| Crystal | Symmetry | System | Functional | Remark | Result |
|---|---|---|---|---|---|
| clean ruthenium (0001) surface | - | reaction Si(OH)(OtBu)3 → C12H27O4Si* + H* (by O-H scission; Si(OH)(OtBu)3 = tris(tert-butoxy)(hydroxy)silane), 1.01 nm² slab cell, gas phase at 10 Pa | transition-state theory on rev-vdW-DF2//r²SCAN+rVV10 | this method missed its lab check on sticking probabilities; crowded by its periodic images; with estimated vibrations | Arrhenius activation energy for reaction from the adsorbed state (250 °C) 0.32 eV; log10 of the rate constant from the adsorbed state in s⁻¹ at 250 °C 9.0; log10 of the reverse rate constant in s⁻¹ at 250 °C 1.9; log10 of the fraction of impinging molecules that react at 250 °C 0.0 |
| C₂H₆/Mo(110) | - | - | detailed balance with unit sticking on r²SCAN+rVV10//rev-vdW-DF2 | the same calculation in rev-vdW-DF2 missed its lab check on binding energies | lg(k_des/s⁻¹) at T = 200 °C 10.9; lg(k_des/s⁻¹) at T = 300 °C 11.4; lg(k_des/s⁻¹) at T = 400 °C 11.7 |
| the gas-phase reaction BH2OH → BH2O + H | - | - | rev-vdW-DF2//PBE0-D3(BJ) | not checked against measurements | molar reaction enthalpy at 298 K 393.9 kJ/mol |
| monoclinic HfO₂ | P2₁/c | substitutional Cu on the Hf site, M_tot = 2 μ_B at q = -1, M_tot = 1 μ_B at q = -2, metastable state at q = -1 | DD-r²SCAN | the host also self-traps holes; such values missed their lab check | vertical emission energy for radiative hole capture at charge state -2 0.51 eV; Franck-Condon photoionization energy for hole release from charge -1 3.27 eV |
| surface dissociation step CH₃C(C)N* + * → CH₃CC* + N* on Al/Ni-terminated NiAl(110) | - | - | harmonic transition-state theory on r²SCAN+rVV10//rev-vdW-DF2 | the same calculation in rev-vdW-DF2 missed its lab check on barriers | lg(k_fwd/s⁻¹) at 200 °C 0.6; lg(k_fwd/s⁻¹) at 300 °C 2.9; lg(k_fwd/s⁻¹) at 400 °C 4.6; lg(k_rev/s⁻¹) at 300 °C, site-normalised, unit coverages 1.1 |
| otherwise clean Si(001)-2×1, calculated in a cell of four dimers | - | reaction H* + H* → H2(g) (recombinative desorption) at neighbouring atoms of two dimers in one row (Si-H and Si-H), 1.18 nm² cell | RPBE//r²SCAN+rVV10 | not checked against measurements; a bare dimer is flat rather than buckled in some state; a state with two lone dangling bonds may have a lower, spin-polarized form; includes a rearrangement after desorption; its electronic state is in doubt | E_des (product) -0.53 eV |
| AlH(CH₃)₂Cl* -> Al(CH₃)₂Cl* + H* on γ-TiAl(110) with Al termination | - | - | harmonic transition-state theory on r²SCAN+rVV10//rev-vdW-DF2 | the same calculation in rev-vdW-DF2 missed its lab check on barriers; the saddle has no imaginary mode on a rigid slab; the slab's lower magnetic state isn't used | lg(k_rev/s⁻¹) at 300 °C, site-normalised, unit coverages 7.8 |
| the reaction CH3CH(C)NCHCNC(CH2)CH2* + O* → CH3CH(C)NCHCNC(CH)CH2* + OH* on Ni(111) | - | - | harmonic transition-state theory on rev-vdW-DF2 | this method missed its lab check on barriers | 200 °C forward rate constant per site at unit coverages, log10(k/s⁻¹) -3.0; 300 °C forward rate constant per site at unit coverages, log10(k/s⁻¹) -0.1; 400 °C forward rate constant per site at unit coverages, log10(k/s⁻¹) 1.9; lg(k_rev/s⁻¹) at 300 °C, site-normalised, unit coverages 4.9 |
| a-InGaZnO (In:Ga:Zn = 3:1:2) | - | O atom (bonded to 2 In and 1 Ga at 1.81 to 2.08 Å), quenched structure 4, no defects | r²SCAN with semicore states | such values missed their lab check; a learned potential made the glass | nuclear quadrupole coupling constant C_Q of ¹⁷O 4.29 MHz |
| D019 Al3Y | P63/mmc | - | HSE | not checked against measurements | product of bulk resistivity and electron mean free path for current along a, with constant mean free path 26.3 ×10⁻¹⁶ Ω m²; ρ₀λ product along c (constant mean free path approximation) 10.9 ×10⁻¹⁶ Ω m²; direction-averaged ρ₀λ product (constant mean free path approximation) 17.9 ×10⁻¹⁶ Ω m² |
| hydrogen-terminated 4H-SiC(000-1) surface | - | reaction H(g) + H* → H2(g) (abstraction by a radical) at a surface C atom, lateral cell area of 0.98 nm² | ωB97M-V//r²SCAN+rVV10 with a CCSD(T) cluster correction | r2SCAN+rVV10 missed its lab check on barriers | activation energy from the adsorbed state 0.26 eV; apparent barrier referenced to separated reactants 0.30 eV; reverse activation energy from the adsorbed products 0.45 eV; max(Ej − Ei) over all states i and later states j of the reaction path, including the desorbed state 0.30 eV |
| clean (100) surface of TiN | - | reaction thiophene → C4H3S* + H* (by C-H scission, on the surface's metal atoms), slab cell with a surface area of 1.16 nm² | rev-vdW-DF2//r²SCAN+rVV10 | not checked against measurements | ΔE, separated reactants → adsorbed products 0.04 eV |
| zirconium on the niobium sublattice at the 180-degree (11-20) domain wall in R3c-phase LiNbO₃ | - | on the Y wall with the defect in charge state -1 at (0.5, 0.5, 0.5) of the paraelectric parent's rhombohedral cell, one defect every 82 Å² of wall | r²SCAN+rVV10 | - | min. Zr bond length (most stable DW site) 2.02 angstrom; net Bader charge of Zr at its preferred position at the wall 2.70 e; shortest bond length of Zr in the energetically favored domain 2.01 angstrom; QTAIM (Bader) net charge of Zr in its favored domain 2.68 e |
| cubic Sc2O3 | Ia-3 | interstitial Cr | r²SCAN with HSE06 band edges | a lower state may be missing; less sure for a partly filled d or f shell; the host's gap may be too narrow | E(0/+1) - E_VBM 4.66 eV; E_CBM - E(0/+1) 1.03 eV |
| hydroxylated α-Al2O3(0001), with 15.3 bridging OH per nm² | - | surface O atom (bonded to H and 2 Al, and to Ga of the adsorbate; donating 2 H bonds to O; 0.1 Å above the adsorbate-free surface's top heavy atom) beside the adsorbed product of the step O-H* + GaMe3 → O-GaMe2* + CH4, coverage 0.73 per nm² | r²SCAN on r²SCAN+rVV10 geometries | the product may have lower forms | O Bader charge (ground state) -1.49 e; q_Bader(O) with the core hole (hole charge included) -0.92 e |
| amorphous In-Ga mixed oxide with a molar In-to-Ga ratio of 2:1 | - | In atom (neighbours O at 2.00, 2.07, 2.12, 2.15, 2.34 and 2.45 Å; nearest metal In at 2.96 Å; 5.21 Å from the defect) at an O vacancy (charge +1; the missing O was bonded to 2 In and 1 Ga; nearest metals Ga at 1.8 Å, In at 2.2 Å, In at 2.6 Å, In at 3.2 Å and In at 3.4 Å) | LAK on r²SCAN geometries | not checked against measurements; a learned potential made the glass; it may ionize in a larger cell; the isotropic part lacks core polarization; this form is never the stable one in HSE06 | isotropic part of the ¹¹⁵In hyperfine tensor 99.0 MHz; principal value of A(¹¹⁵In) with the smallest magnitude 96.0 MHz; ¹¹⁵In hyperfine interaction along the principal axis of second-strongest coupling 96.0 MHz; strongest principal hyperfine coupling to the indium-115 nucleus 105 MHz |